Relaxed structures from a DFT study of the ligand transfer O* + PCl3 → O-PCl2* + Cl*, which hands Cl to a top In atom (originally bonded to 5 O) on bare bixbyite In2O3(111)

They can include metastable forms and reference structures, such as a clean host or a free molecule. Learned potentials proposed many of the starting structures, and made any amorphous part.

A slab (Cl3In48O72P), relaxed in r2SCAN+rVV10 with the first 40 atoms held:
124
Lattice="14.3236 0 0 -7.1618 12.4046 0 0 0 25" pbc="T T F"
O -0.072 6.263 6
O 1.769 9.211 6
O -1.705 9.331 6
O 3.417 6.011 6.369
O -3.668 6.436 6.37
O 0.243 12.359 6.369
O 10.505 0.03 6.508
O 8.788 2.981 6.468
O 1.933 3.287 6.508
O 5.347 3.3 6.468
O 7.343 6.12 6.468
O 9.039 9.083 6.508
In -0.003 8.268 6.784
In 6.966 1.944 6.857
In 9.152 5.06 6.857
In 5.36 5.396 6.857
In -1.804 5.543 6.966
In 3.259 8.071 6.965
In -1.463 11.191 6.966
In 10.611 2.016 7.104
In 3.6 2.203 7.105
In 1.517 5.307 7.093
In 7.267 8.181 7.105
In -3.327 8.433 7.094
In 1.802 11.065 7.093
In 0.326 2.225 7.333
In -5.4 11.005 7.333
In 5.066 11.575 7.333
O 1.904 0.682 7.372
O 12.775 1.308 7.37
O 6.798 10.41 7.373
O 5.116 0.781 7.595
O 11.085 4.04 7.595
O 5.277 7.579 7.595
O -0.346 4.232 7.854
O 3.665 9.989 7.854
O -3.326 10.585 7.854
O 1.596 7.308 8.069
O -1.633 7.364 8.07
O 0.03 10.133 8.069
O 5.435 5.037 8.946
O 8.797 5.134 8.948
O 7.221 2.197 8.952
O 10.513 1.819 9.227
O 3.467 2.379 9.233
O 7.481 8.205 9.231
O 1.939 4.861 9.357
O -3.915 8.301 9.351
O 1.98 11.637 9.379
O 0.313 1.981 9.475
O -5.598 11.142 9.473
O 5.312 11.665 9.48
In 5.364 1.295 9.737
In 2.048 0.824 9.798
In 12.568 1.368 9.786
In 10.532 4.007 9.776
In 5.598 7.126 9.755
In 6.885 10.206 9.897
In 0.002 4.14 9.965
In 7.147 4.124 9.968
In -3.601 10.32 9.982
In 3.589 10.337 9.984
In 1.74 6.909 10.114
In 8.969 6.947 10.136
In -2.052 7.438 10.13
In 0.289 10.449 10.128
In 8.72 1.142 10.188
In 3.791 4.282 10.185
O -0.293 6.266 10.45
O 1.879 8.998 10.482
O -1.613 9.578 10.508
O -3.244 12.383 10.545
O -1.926 3.396 10.563
O 5.215 9.044 10.628
O 6.833 0.072 10.71
O 10.851 5.883 10.735
O 3.799 6.462 10.711
O 5.5 3.1 10.984
O 8.859 3.207 10.979
O 7.043 6.033 10.961
O 12.66 0.971 11.833
O 1.646 0.836 11.888
O 7.26 10.514 11.987
O 0.336 4.026 12.085
O 3.498 10.677 12.109
O 9.11 7.46 12.17
O -3.921 10.201 12.157
O 9.046 0.693 12.349
O 3.224 4.214 12.341
O -1.862 7.594 12.426
In -0.335 6.043 12.589
O 1.547 6.951 12.57
In 2.085 9.095 12.62
O 0.347 10.25 12.587
In -1.812 9.649 12.674
In -3.724 12.31 12.728
In 7.081 0.077 12.838
In -1.565 3.004 12.833
In 3.695 6.248 12.842
In 10.698 6.215 12.944
In 5.376 9.584 12.89
In 14.233 0.039 12.992
In 11.033 0.195 12.988
In 1.782 2.724 12.965
In 8.958 2.904 13.086
In 5.172 3.212 13.086
In 7.339 6.295 13.054
In 8.705 9.31 13.115
O -1.954 5.017 13.411
O 3.81 8.234 13.446
O -1.863 11.605 13.416
O 6.975 2.147 13.464
O 8.963 4.985 13.458
O 5.508 5.28 13.479
O 3.647 1.834 13.572
O 10.894 2.257 13.579
O 6.905 8.273 13.608
O 0.04 1.976 13.885
O 5.409 11.474 13.919
O -5.478 11.466 14.188
Cl -3.888 8.163 14.773
P -5.535 11.81 15.758
Cl -3.563 11.428 16.305
Cl 7.853 10.087 16.454

A slab (Cl3In48O72P), relaxed in r2SCAN+rVV10 with the first 40 atoms held:
124
Lattice="14.3236 0 0 -7.1618 12.4046 0 0 0 25" pbc="T T F"
O -0.072 6.263 6
O 1.769 9.211 6
O -1.705 9.331 6
O 3.417 6.011 6.369
O -3.668 6.436 6.37
O 0.243 12.359 6.369
O 10.505 0.03 6.508
O 8.788 2.981 6.468
O 1.933 3.287 6.508
O 5.347 3.3 6.468
O 7.343 6.12 6.468
O 9.039 9.083 6.508
In -0.003 8.268 6.784
In 6.966 1.944 6.857
In 9.152 5.06 6.857
In 5.36 5.396 6.857
In -1.804 5.543 6.966
In 3.259 8.071 6.965
In -1.463 11.191 6.966
In 10.611 2.016 7.104
In 3.6 2.203 7.105
In 1.517 5.307 7.093
In 7.267 8.181 7.105
In -3.327 8.433 7.094
In 1.802 11.065 7.093
In 0.326 2.225 7.333
In -5.4 11.005 7.333
In 5.066 11.575 7.333
O 1.904 0.682 7.372
O 12.775 1.308 7.37
O 6.798 10.41 7.373
O 5.116 0.781 7.595
O 11.085 4.04 7.595
O 5.277 7.579 7.595
O -0.346 4.232 7.854
O 3.665 9.989 7.854
O -3.326 10.585 7.854
O 1.596 7.308 8.069
O -1.633 7.364 8.07
O 0.03 10.133 8.069
O 7.222 2.194 8.957
O 5.453 5.051 8.958
O 8.806 5.15 8.956
O 10.517 1.812 9.233
O 3.471 2.385 9.234
O 7.488 8.206 9.233
O 1.929 4.866 9.369
O -3.914 8.3 9.368
O 1.978 11.641 9.37
O 0.31 1.988 9.469
O -5.597 11.14 9.469
O 5.28 11.679 9.468
In 2.046 0.826 9.831
In 5.35 1.287 9.753
In 12.582 1.358 9.827
In 10.527 3.986 9.752
In 5.598 7.125 9.757
In 6.85 10.219 9.83
In -0.005 4.138 9.974
In 7.161 4.132 9.971
In -3.582 10.337 9.976
In 3.577 10.334 9.975
In 1.739 6.905 10.122
In -2.048 7.442 10.117
In 0.307 10.451 10.119
In 8.717 1.141 10.191
In 3.795 4.283 10.188
In 8.969 6.98 10.181
O -0.315 6.281 10.491
O 1.875 8.991 10.483
O -1.569 9.53 10.486
O -1.937 3.397 10.574
O 5.181 9.031 10.579
O -3.253 12.378 10.582
O 6.828 0.06 10.713
O 10.846 5.887 10.701
O 3.801 6.458 10.722
O 5.523 3.106 10.982
O 8.868 3.216 10.988
O 7.104 6.072 10.978
O 1.625 0.901 11.885
O 12.722 0.958 11.88
O 7.125 10.543 11.881
O 0.331 4.031 12.096
O -3.84 10.09 12.099
O 3.49 10.679 12.096
O 9.042 0.686 12.348
O 3.251 4.216 12.323
O 9.197 7.492 12.342
In -0.336 6.039 12.631
O 1.543 6.95 12.584
O -1.911 7.584 12.597
In 2.092 9.088 12.618
In -1.764 9.664 12.62
O 0.361 10.257 12.583
In 7.054 0.081 12.842
In -1.535 2.955 12.846
In 10.706 6.069 12.829
In 3.7 6.237 12.866
In 5.353 9.603 12.855
In -3.836 12.24 12.859
In 11.057 0.19 12.982
In 1.803 2.73 12.96
In 8.618 9.484 12.982
In 8.958 2.871 13.089
In 5.174 3.204 13.079
In 7.354 6.326 13.078
In 7.155 12.403 13.169
O -1.969 4.969 13.408
O 3.817 8.233 13.444
O -1.88 11.586 13.446
O 6.979 2.141 13.484
O 8.968 4.968 13.477
O 5.548 5.28 13.458
O 3.67 1.83 13.588
O 10.896 2.247 13.589
O 6.917 8.315 13.584
O 0.053 2.005 13.965
O -5.463 11.345 13.954
O 5.385 11.457 13.952
P 1.724 4.017 15.499
Cl 0.048 5.142 15.829
Cl 3.206 5.436 15.849
Cl 1.827 2.869 17.147

A slab (Cl3In48O72P), relaxed in r2SCAN+rVV10 with the first 40 atoms held:
124
Lattice="14.3236 0 0 -7.1618 12.4046 0 0 0 25" pbc="T T F"
O -0.072 6.263 6
O 1.769 9.211 6
O -1.705 9.331 6
O 3.417 6.011 6.369
O -3.668 6.436 6.37
O 0.243 12.359 6.369
O 10.505 0.03 6.508
O 8.788 2.981 6.468
O 1.933 3.287 6.508
O 5.347 3.3 6.468
O 7.343 6.12 6.468
O 9.039 9.083 6.508
In -0.003 8.268 6.784
In 6.966 1.944 6.857
In 9.152 5.06 6.857
In 5.36 5.396 6.857
In -1.804 5.543 6.966
In 3.259 8.071 6.965
In -1.463 11.191 6.966
In 10.611 2.016 7.104
In 3.6 2.203 7.105
In 1.517 5.307 7.093
In 7.267 8.181 7.105
In -3.327 8.433 7.094
In 1.802 11.065 7.093
In 0.326 2.225 7.333
In -5.4 11.005 7.333
In 5.066 11.575 7.333
O 1.904 0.682 7.372
O 12.775 1.308 7.37
O 6.798 10.41 7.373
O 5.116 0.781 7.595
O 11.085 4.04 7.595
O 5.277 7.579 7.595
O -0.346 4.232 7.854
O 3.665 9.989 7.854
O -3.326 10.585 7.854
O 1.596 7.308 8.069
O -1.633 7.364 8.07
O 0.03 10.133 8.069
O 7.218 2.199 8.959
O 5.453 5.05 8.958
O 8.807 5.153 8.958
O 10.519 1.814 9.234
O 3.47 2.386 9.234
O 7.49 8.2 9.233
O 1.928 4.866 9.372
O -3.915 8.294 9.368
O 1.975 11.643 9.368
O 0.307 1.987 9.469
O -5.598 11.138 9.467
O 5.282 11.679 9.467
In 2.044 0.824 9.828
In 5.347 1.29 9.754
In 12.581 1.358 9.836
In 10.529 3.987 9.754
In 5.603 7.122 9.754
In 6.851 10.216 9.826
In -0.004 4.133 9.976
In 7.16 4.133 9.973
In -3.584 10.334 9.973
In 3.578 10.335 9.971
In 1.737 6.908 10.118
In -2.05 7.443 10.118
In 0.307 10.454 10.123
In 8.718 1.144 10.191
In 3.79 4.28 10.192
In 8.971 6.976 10.191
O -0.313 6.28 10.484
O 1.88 8.99 10.482
O -1.572 9.532 10.481
O -1.936 3.399 10.583
O 5.182 9.027 10.574
O -3.255 12.376 10.577
O 6.827 0.07 10.715
O 10.849 5.881 10.712
O 3.801 6.452 10.712
O 5.511 3.115 10.989
O 8.866 3.221 10.988
O 7.1 6.068 10.988
O 1.624 0.903 11.878
O 12.716 0.956 11.887
O 7.126 10.541 11.876
O 0.34 4.035 12.098
O -3.844 10.083 12.092
O 3.499 10.683 12.083
O 9.044 0.699 12.344
O 3.234 4.227 12.353
O 9.201 7.485 12.35
In -0.33 6.043 12.619
O 1.545 6.962 12.586
O -1.912 7.582 12.579
In 2.096 9.101 12.62
In -1.769 9.664 12.617
O 0.358 10.261 12.553
In 7.046 0.108 12.843
In 10.721 6.066 12.841
In 3.707 6.252 12.841
In 5.357 9.604 12.842
In -3.848 12.239 12.848
In -1.526 2.958 12.86
In 11.05 0.189 12.99
In 1.797 2.724 12.983
In 8.618 9.48 12.979
In 8.964 2.876 13.088
In 5.163 3.213 13.089
In 7.354 6.324 13.089
In 7.155 12.401 13.165
O -1.938 4.979 13.444
O 3.822 8.235 13.438
O -1.897 11.593 13.433
O 6.976 2.166 13.49
O 8.975 4.971 13.485
O 5.53 5.29 13.483
O 3.662 1.833 13.581
O 10.9 2.252 13.596
O 6.916 8.314 13.58
O -5.465 11.34 13.948
O 0.066 2.002 13.952
O 5.386 11.452 13.954
Cl 2.52 10.776 15.432
P 0.524 11.313 15.429
Cl -0.374 9.479 15.695
Cl 0.309 12.135 17.269

A slab (Cl3In48O72P), relaxed in r2SCAN+rVV10 with the first 40 atoms held:
124
Lattice="14.3236 0 0 -7.1618 12.4046 0 0 0 25" pbc="T T F"
O -0.072 6.263 6
O 1.769 9.211 6
O -1.705 9.331 6
O 3.417 6.011 6.369
O -3.668 6.436 6.37
O 0.243 12.359 6.369
O 10.505 0.03 6.508
O 8.788 2.981 6.468
O 1.933 3.287 6.508
O 5.347 3.3 6.468
O 7.343 6.12 6.468
O 9.039 9.083 6.508
In -0.003 8.268 6.784
In 6.966 1.944 6.857
In 9.152 5.06 6.857
In 5.36 5.396 6.857
In -1.804 5.543 6.966
In 3.259 8.071 6.965
In -1.463 11.191 6.966
In 10.611 2.016 7.104
In 3.6 2.203 7.105
In 1.517 5.307 7.093
In 7.267 8.181 7.105
In -3.327 8.433 7.094
In 1.802 11.065 7.093
In 0.326 2.225 7.333
In -5.4 11.005 7.333
In 5.066 11.575 7.333
O 1.904 0.682 7.372
O 12.775 1.308 7.37
O 6.798 10.41 7.373
O 5.116 0.781 7.595
O 11.085 4.04 7.595
O 5.277 7.579 7.595
O -0.346 4.232 7.854
O 3.665 9.989 7.854
O -3.326 10.585 7.854
O 1.596 7.308 8.069
O -1.633 7.364 8.07
O 0.03 10.133 8.069
O 7.226 2.198 8.949
O 5.442 5.049 8.964
O 8.808 5.155 8.951
O 10.516 1.814 9.229
O 3.491 2.377 9.238
O 7.478 8.208 9.239
O 1.932 4.861 9.371
O -3.917 8.29 9.361
O 1.976 11.653 9.356
O 0.31 1.983 9.481
O -5.596 11.173 9.487
O 5.282 11.68 9.465
In 5.359 1.291 9.744
In 12.577 1.36 9.82
In 10.524 3.992 9.75
In 5.566 7.111 9.792
In 6.851 10.219 9.831
In 2.047 0.867 9.884
In -0.014 4.149 9.967
In 7.166 4.139 9.955
In -3.587 10.322 9.954
In 3.578 10.345 9.967
In 1.736 6.909 10.135
In -2.049 7.429 10.12
In 0.307 10.453 10.105
In 8.719 1.147 10.182
In 3.793 4.266 10.21
In 8.961 6.981 10.185
O -0.339 6.268 10.486
O 1.883 9.021 10.452
O -1.572 9.529 10.48
O -1.948 3.396 10.566
O 5.176 9.03 10.588
O -3.252 12.366 10.584
O 6.825 0.057 10.696
O 10.83 5.888 10.716
O 3.789 6.395 10.803
O 5.567 3.092 10.994
O 8.866 3.217 10.981
O 7.107 6.071 10.976
O 12.733 0.963 11.87
O 7.128 10.578 11.878
O 1.791 1.076 11.997
O 0.305 4.051 12.064
O -3.852 10.05 12.076
O 3.491 10.7 12.086
O 9.039 0.693 12.341
O 3.345 4.001 12.342
O 1.507 7.016 12.423
O 9.187 7.496 12.354
O -1.914 7.583 12.604
In 2.092 9.112 12.595
In -1.758 9.652 12.612
O 0.348 10.275 12.589
In -0.317 6.038 12.662
In 7.058 0.074 12.816
In -1.559 2.976 12.829
In 10.706 6.074 12.845
In -3.867 12.15 12.755
In 5.327 9.6 12.864
In 11.064 0.198 12.979
In 3.538 6.176 12.994
In 8.595 9.484 12.978
In 8.961 2.877 13.079
In 5.298 3.343 13.089
In 7.341 6.365 13.074
In -0.006 0.028 13.176
In 1.703 2.922 13.166
O -1.963 4.98 13.428
O 5.512 5.39 13.445
O 3.779 8.231 13.435
O -1.917 11.613 13.394
O 6.971 2.132 13.475
O 8.944 4.973 13.465
O 10.889 2.252 13.575
O 6.907 8.347 13.591
O -5.454 11.358 13.929
O 5.391 11.466 13.945
O 3.805 1.728 13.982
O -0.003 2.011 13.958
Cl 1.913 5.049 14.792
P 4.129 1.433 15.519
Cl 5.016 3.324 15.975
Cl 2.271 1.717 16.372

A slab (Cl3In48O72P), relaxed in r2SCAN+rVV10 with the first 40 atoms held:
124
Lattice="14.3236 0 0 -7.1618 12.4046 0 0 0 25" pbc="T T F"
O -0.072 6.263 6
O 1.769 9.211 6
O -1.705 9.331 6
O 3.417 6.011 6.369
O -3.668 6.436 6.37
O 0.243 12.359 6.369
O 10.505 0.03 6.508
O 8.788 2.981 6.468
O 1.933 3.287 6.508
O 5.347 3.3 6.468
O 7.343 6.12 6.468
O 9.039 9.083 6.508
In -0.003 8.268 6.784
In 6.966 1.944 6.857
In 9.152 5.06 6.857
In 5.36 5.396 6.857
In -1.804 5.543 6.966
In 3.259 8.071 6.965
In -1.463 11.191 6.966
In 10.611 2.016 7.104
In 3.6 2.203 7.105
In 1.517 5.307 7.093
In 7.267 8.181 7.105
In -3.327 8.433 7.094
In 1.802 11.065 7.093
In 0.326 2.225 7.333
In -5.4 11.005 7.333
In 5.066 11.575 7.333
O 1.904 0.682 7.372
O 12.775 1.308 7.37
O 6.798 10.41 7.373
O 5.116 0.781 7.595
O 11.085 4.04 7.595
O 5.277 7.579 7.595
O -0.346 4.232 7.854
O 3.665 9.989 7.854
O -3.326 10.585 7.854
O 1.596 7.308 8.069
O -1.633 7.364 8.07
O 0.03 10.133 8.069
O 7.24 2.201 8.958
O 5.468 5.048 8.955
O 8.821 5.146 8.98
O 10.496 1.841 9.243
O 3.478 2.37 9.235
O 7.488 8.184 9.246
O 1.934 4.873 9.332
O 1.979 11.659 9.345
O -3.909 8.284 9.396
O 0.307 1.981 9.462
O -5.595 11.147 9.475
O 5.284 11.683 9.463
In 5.337 1.281 9.755
In 12.579 1.366 9.811
In 10.536 4.008 9.78
In 5.56 7.126 9.757
In 6.857 10.215 9.834
In 2.037 0.84 9.882
In 0.009 4.136 9.966
In 7.157 4.126 9.973
In -3.592 10.329 9.985
In 3.582 10.347 9.958
In 1.741 6.914 10.122
In -2.006 7.438 10.11
In 0.311 10.456 10.108
In 8.709 1.142 10.168
In 3.79 4.283 10.172
In 8.973 6.968 10.215
O 1.89 9.033 10.436
O -0.326 6.247 10.509
O -1.57 9.53 10.487
O -1.942 3.399 10.56
O 5.185 9.04 10.576
O -3.258 12.36 10.615
O 6.823 0.061 10.697
O 3.803 6.438 10.746
O 10.849 5.92 10.771
O 5.556 3.084 10.982
O 7.09 6.068 10.992
O 8.865 3.272 11.068
O 1.639 0.949 11.933
O 12.721 0.953 11.856
O 7.138 10.525 11.887
O 0.336 3.98 12.054
O -3.852 9.994 12.108
O 3.5 10.696 12.078
O 3.256 4.135 12.229
O 9.036 0.635 12.32
O 1.534 7.039 12.379
O 9.125 7.33 12.477
In 2.105 9.112 12.578
In -1.752 9.681 12.621
O 0.366 10.283 12.566
In -0.204 5.958 12.702
O -1.765 7.616 12.658
In 7.025 0.05 12.824
In -1.517 2.955 12.818
In 3.51 6.158 12.95
In -3.413 6.303 12.881
In 5.324 9.619 12.851
In -3.856 12.271 12.884
In 11.083 0.184 12.966
In 7.104 6.44 13.04
In 8.621 9.48 13.019
In 8.928 2.684 13.085
In 1.791 2.805 13.141
In 5.126 3.188 13.067
In 0.009 0.012 13.161
O -1.942 4.969 13.395
O 3.805 8.211 13.402
O -1.912 11.585 13.442
O 6.949 2.096 13.492
O 5.447 5.274 13.496
O 10.887 2.25 13.552
O 6.892 8.385 13.642
O 3.659 1.833 13.66
O 8.555 4.826 13.945
O 5.394 11.463 13.944
O 0.011 1.989 13.962
O -5.455 11.339 13.958
Cl 1.761 5.102 14.739
P 8.584 5.128 15.491
Cl 10.292 6.517 15.552
Cl 9.495 3.444 16.243

A slab (Cl3In48O72P), relaxed in r2SCAN+rVV10 with the first 40 atoms held:
124
Lattice="14.3236 0 0 -7.1618 12.4046 0 0 0 25" pbc="T T F"
O -0.072 6.263 6
O 1.769 9.211 6
O -1.705 9.331 6
O 3.417 6.011 6.369
O -3.668 6.436 6.37
O 0.243 12.359 6.369
O 10.505 0.03 6.508
O 8.788 2.981 6.468
O 1.933 3.287 6.508
O 5.347 3.3 6.468
O 7.343 6.12 6.468
O 9.039 9.083 6.508
In -0.003 8.268 6.784
In 6.966 1.944 6.857
In 9.152 5.06 6.857
In 5.36 5.396 6.857
In -1.804 5.543 6.966
In 3.259 8.071 6.965
In -1.463 11.191 6.966
In 10.611 2.016 7.104
In 3.6 2.203 7.105
In 1.517 5.307 7.093
In 7.267 8.181 7.105
In -3.327 8.433 7.094
In 1.802 11.065 7.093
In 0.326 2.225 7.333
In -5.4 11.005 7.333
In 5.066 11.575 7.333
O 1.904 0.682 7.372
O 12.775 1.308 7.37
O 6.798 10.41 7.373
O 5.116 0.781 7.595
O 11.085 4.04 7.595
O 5.277 7.579 7.595
O -0.346 4.232 7.854
O 3.665 9.989 7.854
O -3.326 10.585 7.854
O 1.596 7.308 8.069
O -1.633 7.364 8.07
O 0.03 10.133 8.069
O 5.505 5.068 8.926
O 8.796 5.144 8.944
O 7.18 2.24 8.967
O 10.523 1.824 9.236
O 3.47 2.379 9.227
O 7.477 8.203 9.236
O -3.917 8.293 9.347
O 1.959 4.863 9.365
O 1.966 11.659 9.352
O 0.31 2.004 9.467
O -5.607 11.127 9.471
O 5.272 11.674 9.471
In 10.534 3.985 9.745
In 2.013 0.811 9.836
In 5.328 1.302 9.762
In 12.586 1.358 9.832
In 5.605 7.121 9.782
In 6.833 10.209 9.826
In 7.177 4.143 9.992
In -0.001 4.16 9.993
In 3.864 4.295 10.011
In -3.572 10.319 9.98
In 3.549 10.334 9.986
In 1.757 6.903 10.146
In -2.044 7.443 10.128
In 0.299 10.467 10.119
In 8.712 1.154 10.177
In 8.978 6.979 10.166
O -0.305 6.267 10.505
O 1.885 8.989 10.49
O -1.578 9.556 10.483
O -1.919 3.403 10.599
O 5.146 9.003 10.581
O -3.285 12.383 10.561
O 6.816 0.132 10.686
O 10.817 5.859 10.677
O 3.863 6.277 10.84
O 5.428 3.198 11.042
O 8.863 3.221 10.988
O 7.117 6.071 10.969
O 1.563 0.882 11.884
O 12.713 0.965 11.877
O 7.1 10.526 11.877
O 0.468 4.075 12.098
O -3.83 10.082 12.104
O 3.462 10.693 12.097
O 9.057 0.72 12.325
O 9.18 7.492 12.331
O 1.667 6.889 12.383
O -2.016 7.563 12.385
O 0.361 10.388 12.384
In -0.293 6.163 12.698
In 1.994 9.104 12.677
In -1.719 9.635 12.666
In 7.067 0.084 12.808
In -1.538 2.985 12.845
In 10.724 6.069 12.8
In -3.846 12.232 12.78
In 5.319 9.624 12.859
In 11.05 0.196 12.975
In 3.688 6.351 13
In 8.616 9.484 12.971
In 1.69 2.687 13.058
In 9.004 2.877 13.087
In 7.362 6.346 13.057
O 3.646 1.986 13.231
In 5.32 3.201 13.203
In 7.126 12.383 13.163
O 5.485 5.291 13.344
O -1.901 5.003 13.393
O -1.895 11.626 13.404
O 7.048 2.122 13.521
O 8.966 4.975 13.458
O 3.766 8.337 13.491
O 10.918 2.26 13.599
O 6.888 8.312 13.568
O -5.461 11.362 13.926
O -0.017 1.987 13.984
O 5.37 11.466 13.956
O 2.719 4.574 14.092
Cl 0.022 8.242 14.541
P 2.836 4.475 15.656
Cl 4.749 3.489 15.945
Cl 3.448 6.415 16.092
